Computed values

Ti₆GaSb (P-6m2, No. 187) by r2SCAN+rVV10 (remark: doubtful: it includes the strain energy of another functional's geometry) => energy of formation -0.38 eV per atom
MoO3 (Cmcm) by r2SCAN+rVV10 (remark: doubtful: it includes the strain energy of another functional's geometry) => energy of formation -2.09 eV per atom [measured: MoO3 (molybdite, Pnma): formation enthalpy = -745.2 kJ/mol (298 K)]